AlBAs2 (P-4m2, tetragonal); PBEsol on HSE06 bands + spin-orbit coupling; hole mobility at 300 K (in the basal plane) 1011 cm²/(V s); hole mobility at 300 K (across the stress, on average) 1011 cm²/(V s)
GaBNP (P3m1); PBEsol on HSE06 bands + spin-orbit coupling; hole mobility at 300 K (in the basal plane) 277.3 cm²/(V s); hole mobility at 300 K (along c) 79.68 cm²/(V s); hole mobility at 300 K (in the strained plane, on average) 178.5 cm²/(V s); hole mobility at 300 K (normal to the strained plane) 277.3 cm²/(V s)
ordered Ga0.5Al0.5N (P4/nmm, tetragonal); PBEsol on HSE06 bands + spin-orbit coupling; hole mobility at 300 K (in the basal plane) 122.2 cm²/(V s); hole mobility at 300 K (along c) 150.9 cm²/(V s); hole mobility at 300 K (in the strained plane, on average) 122.2 cm²/(V s); hole mobility at 300 K (normal to the strained plane) 150.9 cm²/(V s); vs measured: Ga0.5Al0.5N (alloy, wurtzite, P63mc): hole mobility = 2.7 cm²/(V s) (film, 2.2e+17 carriers per cm³, p-type, Mg-doped, on AlN/sapphire template)